## α-quartz SiO2 (space group P3221), Re on Si's site, charge +2, spin 1/2, about C2 symmetry, nucleus: O with 1 Si at 1.72 Å and 1 Re at 1.77 Å, 1.77 Å from the atom with the most spin, mean of 2 alike
DD-PBE0 on HSE06 geometries results
Fermi contact hyperfine coupling a_iso of ¹⁷O: -4.43 MHz
electron–nuclear dipolar coupling constant T for ¹⁷O (A∥ = A_iso + 2T): -14.1 MHz
¹⁷O NQCC: -4.37 MHz
∫(ρ↑ − ρ↓) dV over the atom's Voronoi cell: 0.061 electrons

## m-HfO2, scandium substitutional on hafnium next to a zirconium substitutional on hafnium (Sc_{Hf}–Zr_{Hf}), charge +1, spin 1, about C1 symmetry, nucleus: O with 1 Sc at 2.16 Å and 2 Hf at 2.16 to 2.23 Å, with the most spin
PBEsol on HSE06 geometries results
Fermi contact hyperfine coupling a_iso of ¹⁷O: -10.2 MHz
electron–nuclear dipolar coupling constant T for ¹⁷O (A∥ = A_iso + 2T): -39.6 MHz
¹⁷O NQCC: -8.80 MHz
∫(ρ↑ − ρ↓) dV over the atom's Voronoi cell: 0.539 electrons

## theta-Al2O3, nitrogen substitutional on oxygen next to a silicon substitutional on aluminum (N_{O}–Si_{Al}), charge +1, spin 1/2, on the Al site with 4 O at a mean 1.77 Å and the O site with 3 Al at a mean 1.79 Å, about C1 symmetry, nucleus: O with 1 Si at 1.64 Å and 2 Al at 1.97 to 1.98 Å, 2.69 Å from the atom with the most spin
PBEsol on HSE06 geometries results
Fermi contact hyperfine coupling a_iso of ¹⁷O: -1.48 MHz
electron–nuclear dipolar coupling constant T for ¹⁷O (A∥ = A_iso + 2T): -4.41 MHz
∫(ρ↑ − ρ↓) dV over the atom's Voronoi cell: 0.025 electrons

## cubic In2O3, aluminum substitutional on indium next to a gallium substitutional on indium (Al_{In}–Ga_{In}), charge +1, spin 1/2, on the In site with 6 O at a mean 2.18 Å and the In site with 6 O at a mean 2.19 Å, about C1 symmetry, nucleus: O with 4 In at 2.12 to 2.27 Å, 2.71 Å from the atom with the most spin
hybrid DFT (HSE06) results
Fermi contact hyperfine coupling a_iso of ¹⁷O: -8.11 MHz
electron–nuclear dipolar coupling constant T for ¹⁷O (A∥ = A_iso + 2T): -10.5 MHz
¹⁷O NQCC: -1.43 MHz
asymmetry parameter η: 0.66
∫(ρ↑ − ρ↓) dV over the atom's Voronoi cell: 0.057 electrons
s-orbital spin population in the atom's PAW sphere: 0.002 electrons

## monoclinic ZrO2 (space group P2_1/c), iridium substitutional on zirconium (Ir_{Zr}), charge 0, spin 1/2, about C1 symmetry, nucleus: O with 3 Zr at 2.08 to 2.15 Å, 2.77 Å from the atom with the most spin
PBEsol on HSE06 geometries results
Fermi contact hyperfine coupling a_iso of ¹⁷O: -14.7 MHz
electron–nuclear dipolar coupling constant T for ¹⁷O (A∥ = A_iso + 2T): -7.58 MHz
¹⁷O NQCC: 1.02 MHz
∫(ρ↑ − ρ↓) dV over the atom's Voronoi cell: 0.053 electrons

## cubic Y2O3, silicon substitutional on yttrium next to an oxygen monovacancy (Si_{Y}–V_{O}), charge +2, spin 1/2, on the Y site with 6 O at a mean 2.28 Å, about C1 symmetry, nucleus: O with 1 Si at 1.68 Å and 3 Y at 2.46 to 2.76 Å, 2.46 Å from the atom with the most spin
DD-PBE0 on HSE06 geometries results
Fermi contact hyperfine coupling a_iso of ¹⁷O: -13.6 MHz
electron–nuclear dipolar coupling constant T for ¹⁷O (A∥ = A_iso + 2T): -2.37 MHz
¹⁷O NQCC: -3.99 MHz
∫(ρ↑ − ρ↓) dV over the atom's Voronoi cell: 0.045 electrons

## β-Ga2O3, indium substitutional on gallium next to a lithium substitutional on gallium (In_{Ga}–Li_{Ga}), charge -1, spin 1/2, on the Ga site with 4 O at a mean 1.84 Å and the Ga site with 6 O at a mean 2.00 Å, about C1 symmetry, nucleus: O with 1 Ga at 1.98 Å, 1 Li at 2.00 Å and 1 In at 2.17 Å, with the most spin
r2SCAN on HSE06 geometries results
remark: in a test radical the isotropic part was over 25% off the all-electron value
Fermi contact hyperfine coupling a_iso of ¹⁷O: -91.1 MHz
electron–nuclear dipolar coupling constant T for ¹⁷O (A∥ = A_iso + 2T): -118 MHz

## rock-salt MgO, gallium substitutional on magnesium next to a magnesium monovacancy (Ga_{Mg}–V_{Mg}), charge 0, spin 1/2, about Cs symmetry, nucleus: O with 5 Mg at 2.00 to 2.05 Å, 3.05 Å from the atom with the most spin
DD-PBE0 on HSE06 geometries results
remark: HSE06, which gave the structure, may spread the hole too far
Fermi contact hyperfine coupling a_iso of ¹⁷O: -3.53 MHz
electron–nuclear dipolar coupling constant T for ¹⁷O (A∥ = A_iso + 2T): -4.33 MHz
¹⁷O NQCC: 1.11 MHz
∫(ρ↑ − ρ↓) dV over the atom's Voronoi cell: 0.023 electrons

## HfZrO4 (space group Pc), Al on Zr's site next to W on Hf's site, polar orthorhombic phase, Hf and Zr in alternate (001) planes, charge +2, spin 1/2, about C1 symmetry, nucleus: O with 1 Al at 1.93 Å, 1 Hf at 2.28 Å and 1 Zr at 2.53 Å, with the most spin
PBEsol on HSE06 geometries results
Fermi contact hyperfine coupling a_iso of ¹⁷O: -26.9 MHz
electron–nuclear dipolar coupling constant T for ¹⁷O (A∥ = A_iso + 2T): -89.6 MHz
¹⁷O NQCC: -8.84 MHz
∫(ρ↑ − ρ↓) dV over the atom's Voronoi cell: 0.597 electrons

## tetragonal SrTiO3, technetium substitutional on titanium (Tc_{Ti}), charge 0, spin 3/2, about C1 symmetry, nucleus: O with 1 Ti at 1.96 Å, 1 Tc at 1.97 Å and 3 Sr at 2.73 to 2.78 Å, 1.97 Å from the atom with the most spin, mean of 2 alike
hybrid DFT (HSE06) results
remark: some of the distortion may be the host's own
Fermi contact hyperfine coupling a_iso of ¹⁷O: -0.30 MHz
electron–nuclear dipolar coupling constant T for ¹⁷O (A∥ = A_iso + 2T): 2.75 MHz
¹⁷O NQCC: -2.95 MHz
asymmetry parameter η: 0.01
∫(ρ↑ − ρ↓) dV over the atom's Voronoi cell: 0.104 electrons
PAW-sphere p spin population of the atom: 0.057 electrons

## wurtzite ZnO, nitrogen substitutional on oxygen next to a sulfur substitutional on oxygen (N_{O}–S_{O}), charge +2, spin 1/2, about C1 symmetry, nucleus: O with 4 Zn at 1.96 to 1.99 Å, 3.05 Å from the atom with the most spin
hybrid DFT (HSE06) results
Fermi contact hyperfine coupling a_iso of ¹⁷O: -6.96 MHz
electron–nuclear dipolar coupling constant T for ¹⁷O (A∥ = A_iso + 2T): -4.19 MHz
¹⁷O NQCC: -0.39 MHz
asymmetry parameter η: 0.07
∫(ρ↑ − ρ↓) dV over the atom's Voronoi cell: 0.024 electrons
s-orbital spin population in the atom's PAW sphere: 0.001 electrons

## sinoite (Si2N2O), fluorine substitutional on oxygen next to an oxygen-on-nitrogen antisite (F_{O}–O_{N}), charge +1, spin 1/2, about C1 symmetry, nucleus: O with 3 Si at 1.72 to 1.86 Å, part of the defect, 1.86 Å from the atom with the most spin
PBEsol on HSE06 geometries results
remark: this charge is never the stable one
Fermi contact hyperfine coupling a_iso of ¹⁷O: -168 MHz
electron–nuclear dipolar coupling constant T for ¹⁷O (A∥ = A_iso + 2T): -12.7 MHz
¹⁷O NQCC: 5.66 MHz
∫(ρ↑ − ρ↓) dV over the atom's Voronoi cell: 0.108 electrons

## rutile TiO2, tungsten substitutional on titanium (W_{Ti}), charge 0, spin 1, about Cs symmetry, nucleus: O with 1 W at 1.94 Å and 2 Ti at 1.96 to 2.06 Å, 2.06 Å from the atom with the most spin
PBEsol on HSE06 geometries results
Fermi contact hyperfine coupling a_iso of ¹⁷O: 2.13 MHz
electron–nuclear dipolar coupling constant T for ¹⁷O (A∥ = A_iso + 2T): -1.10 MHz
¹⁷O NQCC: 1.01 MHz
∫(ρ↑ − ρ↓) dV over the atom's Voronoi cell: 0.012 electrons